With HSE06 on r2SCAN geometries, we obtain for the recoil ejection of HfCl2 from the surface of initially bare monoclinic HfO2(-111), then modified (O replaced by 2 Cl: 5.3 per nm²) (kick along the outward normal to the group HfCl2 as a whole with ligands that it shared with its neighbours, which has 4 Hf-O and 2 Cl-Hf bonds to the surface and whose Hf lies 5.73 Å below the highest atom, 1.31 nm² cell at 0 K) (remark: not checked against measurements; may be of another electronic state than r2SCAN's) a frozen-atom removal energy (to take neutral HfCl2 far away with every atom frozen) of 17.88 eV. Calculations on C_O–C_O in ordered Hf0.5Zr0.5O2 (Pc, monoclinic) (polar orthorhombic phase, Hf and Zr in alternate (001) planes, charge -1, spin 1/2, on the O site with 2 Hf and 2 Zr at a mean 2.19 Å and the O site with 2 Hf and 2 Zr at a mean 2.19 Å, about C1 symmetry, nucleus: Hf with 6 O at 2.04 to 2.42 Å and 1 C at 2.56 Å, 2.56 Å from the atom with the most spin) with r2SCAN on HSE06 geometries (remark: hardly checked against measurements for such a metal; this charge is never the stable one; the orbital term is left out, and may be large; the isotropic part lacks core polarization) yield an isotropic ¹⁷⁷Hf hyperfine coupling a of 44.5 MHz and an axial ¹⁷⁷Hf hyperfine coupling b (A∥ = a + 2b) of 5.67 MHz. Calculations on a Ga atom (neighbours O at 1.80, 1.82, 1.82 and 1.92 Å; nearest metal In at 2.95 Å) in amorphous In-Ga-Zn oxide (In:Ga:Zn = 3:1:1) (defect-free, quenched sample 7) with r2SCAN ΔSCF (remark: not checked against measurements; a learned potential made the glass) yield a core-level Ga 2p binding-energy shift (relative to its element's mean in the defect-free film) of 0.20 eV. With PBEsol at r2SCAN's lattice, we obtain for V_N–B_Al in wurtzite AlN (charge +1, Cs symmetry) a mean distance from B to 3 N neighbours (for the defect's B) of 1.529 Å. Calculations on an In atom (bonded to 5 O; 3.67 Å from the defect) at interstitial H (charge +1; as a hydroxyl; nearest metals Zn at 2.2 Å, In at 2.5 Å, In at 2.7 Å, Zn at 2.8 Å and Zn at 2.9 Å) in amorphous In-Zn-O with In:Zn = 1:2 with HSE06 on r2SCAN geometries (remark: such values missed their lab check, which had only other elements; a learned potential made the glass) yield a quadrupole coupling C_Q of ¹¹⁵In of -179 MHz. Calculations on an ordered monolayer of the aminosilane C10H12F5NSi (O-H* + R-SiMe2(NMe2) → O-SiMe2R* + HNMe2, R = pentafluorophenyl) on 4H-SiC(0001), with one OH on each top Si atom (2.04 molecules per nm², 1 per cell) with BEEF-vdW on rev-vdW-DF2 geometries (remark: this kind of calculation missed its lab check; on the hexagonally stacked one of this polytype's two terraces; such changes were mostly too negative; the uncoated slab has two close forms, which differ in work function) yield a change in work function on coating (the step in the vacuum level, with no band bending) of 0.76 eV. Calculations on the SiH3CH3* → SiH2CH3* + H* step on CsCl-type RuSi(110) with Ru/Si termination and a tmm precoverage of 2.1 nm⁻² (0.97 nm² cell, tmm: trimethylenemethane) with harmonic transition-state theory on RPBE//rev-vdW-DF2 yield a log10 of the backward rate constant in s⁻¹ (300 °C, per site at unit coverages) of 6.6 and a log10 of the reaction probability per collision from the gas (300 °C, if the layer doesn't block it) of -3.6. Calculations on a Ga atom (bonded to 5 O; to 4 O without the defect; 3.76 Å from the defect) at an O vacancy (charge 0; the missing O was bonded to 3 Ga; nearest metals Ga at 1.4 Å, Ga at 1.7 Å, Ga at 2.1 Å, Ga at 3.1 Å and Ga at 3.6 Å) in amorphous In-Ga-O with In:Ga = 1:5 with DFT-r2SCAN (remark: not checked against measurements; a learned potential made the glass; with the core hole its sign may differ) yield an initial-state Ga 1s binding-energy shift (relative to its element's mean in the defect-free film) of -0.26 eV and an initial-state Ga 1s binding-energy shift (relative to the same atom without the defect) of -0.01 eV. With RPBE, we obtain for V_Ni–Ti_i in Ni2Al3 (P-3m1, trigonal) (in a hole beside the vacant site) (remark: not checked against measurements) a formation energy relative to that of Ti on Ni's site of -0.83 eV, a formation energy relative to that of Ti's most stable site (extreme Ni-rich limit, where a native defect costs no energy) of 1.32 eV, a formation energy relative to that of Ti's most stable site (extreme Al-rich limit, where a native defect costs no energy) of 0.43 eV and a formation energy relative to that of Ti's most stable site (chemical potentials midway between their two extremes) of 0.87 eV. Calculations on a surface Mo atom (bonded to 10 Mo, and to C and Ru of the adsorbate; level with the adsorbate-free surface's top heavy atom) beside intact adsorbed (2,4-dimethylpentadienyl)(ethylcyclopentadienyl)ruthenium on bare Mo(110) (coverage 0.89 per nm²) with r2SCAN+rVV10 (remark: partly dissociated, with a bond stretched by over 18%) yield a shortest bond length Mo-Mo of 2.65 Å, a longest bond length Mo-Mo of 3.16 Å, a bond length Mo-C (to the adsorbate) of 2.21 Å and a bond length Mo-Ru (to the adsorbate) of 2.90 Å. With PBEsol on rescaled r2SCAN geometries, we obtain for the substitutional Co-P pair (both on Cu sites) in Cu (Fm-3m, cubic) (108-site supercell, 2.44 Å apart, on lattice sites 2.53 Å apart, sharing 4 host neighbours) (remark: the same calculation in r2SCAN missed its lab check on indium's pairs in Cu and Ag) a binding energy (positive if they attract) of 0.233 eV. With DFT-PBEsol, we obtain for CoFe (Pm-3m, cubic) (in tension along [111], other stresses relaxed) a distance between the Co-Fe neighbours that the load stretches most (at 0% tensile strain) of 2.426 Å, a distance between the Co-Fe neighbours that the load stretches most (at 1% tensile strain) of 2.451 Å, a distance between the Co-Fe neighbours that the load stretches most (at 2.5% tensile strain) of 2.487 Å, a distance between the Co-Fe neighbours that the load stretches most (at 5% tensile strain) of 2.548 Å, a distance between the Co-Fe neighbours that the load stretches most (at 7.5% tensile strain) of 2.608 Å and a distance between the Co-Fe neighbours that the load stretches most (at 10% tensile strain) of 2.669 Å.